DFT results

- reaction O2* → 2 O* on Ru(10-15) precovered with 2.2 tmm per nm², 1.35 nm² cell, tmm: trimethylenemethane: rev-vdW-DF2 (remark: this method missed its lab check on clean surfaces' barriers; the layer rearranges into a lower form than its reference; an adsorbed state may be short-lived; it may split as it lands; counts from the reactant's rearranged layer; the search may have missed a lower arrangement of the layer; no saddle was found on the path) activation energy along the proposed path, from the adsorbed reactant 0.00 eV